Calculated properties

[N12] orthorhombic InGa2Al5N8 (space group No. 21): absorption edge at α = 10 μm⁻¹ = 3.964 eV, R(589 nm) = 16.55 %, RI at 589 nm = 2.372, imaginary refractive index (589 nm) = 0.000, RI at 193 nm = 2.792, imaginary refractive index (193 nm) = 1.370